Computed values

1. O vacancy in low-density a-InGaZnO4 (density 5.24 g/cm³), E_F at CBM, ½O2 as reference state, 168-atom structure no. 3: HSE06 (relaxed in HSE06) (remark: a learned potential made the glass; not checked against measurements; corrected for the glass's own relaxation) combined formation (lowest) and long-range migration energy, E_f + E_b, in the +2 charge state 3.79 eV